First-principles data

In experiments on unstrained Cu2O (Pn-3m), the band gap is 2.2 eV (0 K). Within HSE06, Cu2O (space group Pn-3m) (+6.75% shear strain between [001] and [110]) is found to have a theoretical band gap of 1.88 eV.